formula	space group	system	observed	functional	remark	result
hexagonal Ca2Mg6Y	P6/mmm	-	-	DFT-r2SCAN	-	density of states N(E) averaged over approximately EF ± 0.4 eV 0.767 states/eV per atom
Rh2ZnIn5	P42/m	neutral Zn-on-In antisite (2-fold site), 32-atom cell, from the pure elements	-	PET-OMAD-S (machine-learned potential)	-	formation enthalpy 0.1 eV
cubic ordered Mg0.25Cd0.75TaCu4	P-43m	-	-	DFT-r2SCAN	-	density 10.65 g cm⁻³; mean NN distance 2.560 Å; lattice parameter along the a axis 6.895 Å; mean separation ⟨d⟩ between magnesium and its 16 closest neighbors 2.873 Å; mean separation ⟨d⟩ between cadmium and its 16 closest neighbors 2.897 Å
orthorhombic ScNiCu(100)	Cmcm	7.9 Å thick	-	DFT-PBEsol	-	density of states N(E) averaged over approximately EF ± 0.2 eV 0.672 states/eV per atom
cubic TaRhCoZn(110)	F-43m	8.5 Å thick	-	DFT (LDA)	doubtful: it includes the strain energy of another functional's geometry	surface energy per unit area 2.6 J m-2
Si2GeC2	Cm	-	-	DFT-r2SCAN	-	density of states N(E) averaged over approximately EF ± 0.4 eV 0.081 states/eV per atom; ΔE_mix vs. Imm2 Ge3C2 and Imm2 Si3C2 -34.18 meV/atom
tetragonal Cs2GeF2Cl4(100)	I4/mmm	10.5 Å thick	-	HSEsol+SOC	-	calculated band gap 4.6 eV
monoclinic Ti2V2C3(001)	C2/m	14.8 Å thick	-	DFT-PBEsol	-	surface energy per unit area 2.6 J m-2
VNi2Ge	-	(010) film, about 8 Å thick (on the ordered crystal's own axes), with Pt for the outermost Ni	-	DFT-HSE06	-	calculated band gap 0.0 eV
V2Pt3	I4/mmm	(110) surface, 5.7 Å film	-	DFT-HSE06	-	calculated band gap 0.0 eV
triclinic SnTiO3	P-1	Pb_Sn center, on 1 of 6 sublattice sites	-	PET-OMat-S (machine-learned potential)	-	energy of substitution 0.0 eV
tetragonal Mg3BN3(110)	P4/mmm	8.7 Å thick	-	HISS	-	calculated Eg (direct) 2.535 eV
orthorhombic CaV3Sb4	Fmmm	W_V center (site 1 of 2), on 1 of 12 sublattice sites	-	DFT-HSE06	-	energy of substitution 1.4 eV
monoclinic BaAg2IrF8	P2/m	neutral Cu_i center, 36-atom host supercell	-	DFT-r2SCAN	-	maximum host-atom displacement Δr_max 0.735 Å
fergusonite YNbO4	C2/c	-	optical gap = 4.1 eV (absorbance spectrum)	PBEsol+SOC	-	calculated maximum bandgap in the neighbourhood of the Fermi energy 3.674 eV; calculated E_LUMO − E_HOMO 3.674 eV
trigonal ordered Zr0.5Ti0.5As(11-20)	P-3m1	9.2 Å thick	-	DFT-PBEsol	-	surface energy per unit area 1.6 J m-2
orthorhombic CuAsSe2(100)	Pna2_1	11.4 Å thick	-	DFT (LDA)	doubtful: the cell's symmetry or starting geometry may have kept it from a lower structure	VBM depth below vacuum 4.8 eV
cubic LaPt4Ge12	Im-3	neutral C_i center, relative to the pure elements, supercell of 34 atoms	-	MACE-MPA-0 (machine-learned potential)	-	formation enthalpy 2.4 eV
rhombohedral IrNi(10-10)	R-3m	6.1 Å thick	-	DFT-r2SCAN	-	surface energy per unit area 2.7 J m-2
Ge4C	C2/m	-	-	BEEF-vdW	doubtful: it includes the strain energy of another functional's geometry	heat of formation 0.4 eV/atom
hexagonal ordered Ba0.75Sr0.25(11-20)	P-6m2	4.3 Å thick	-	rev-vdW-DF2	-	density of states N(E) averaged over approximately EF ± 0.2 eV 1.836 states/eV per atom
trigonal Fr2NbF6	P-3m1	neutral Fr_i center, 27-atom host supercell	-	DFT-PBEsol	-	density of states N(E) averaged over approximately EF ± 0.4 eV 0.681 states/eV per atom
Ti2Rh	I4/mmm	Lu substituting for Ti, 1 in 18	-	PET-OMat-S (machine-learned potential)	-	energy of substitution 0.9 eV
monoclinic Fe2Pd8Au(110)	C2/m	11.2 Å thick	-	HSE12	-	total magnetic moment per atom 0.8 μB/atom
monoclinic Pb3S2Se(010)	P2_1/m	6.3 Å thick	-	DFT-PBEsol	-	surface energy per unit area 0.5 J m-2
tetragonal HfGaAl(100)	P4/nmm	5.8 Å thick	-	r2SCAN+SOC	doubtful: it includes the strain energy of another functional's geometry	surface energy per unit area 1.8 J m-2
hexagonal Mg4IrPdIn2(11-20)	P-6m2	6.9 Å thick	-	DFT-PBEsol	-	surface energy per unit area 1.1 J m-2
Ir8In	I4/mmm	Co substituting for Ir (next to 2 In and 10 Ir), 1 in 24	-	DFT-PBEsol	-	energy of substitution -0.1 eV
tetragonal TaW	P4/nmm	Sc_Ta center, on 1 of 16 sublattice sites	-	r2SCAN+SOC	-	density of states N(E) averaged over approximately EF ± 0.4 eV 0.761 states/eV per atom
triclinic Zn7Ga3	P-1	neutral Ga_Zn center (site 3 of 4), 30-atom host supercell	-	DFT (LDA)	-	density of states N(E) averaged over approximately EF ± 0.4 eV 0.278 states/eV per atom
scheelite LiYF4(001)	-	10.7 Å thick	-	HISS	-	VBM depth below vacuum 11.2 eV
tetragonal ScZr5Zn4(110)	P4/mmm	4.6 Å thick	-	PET-MAD-S 1.6 (machine-learned potential)	-	surface energy per unit area 1.7 J m-2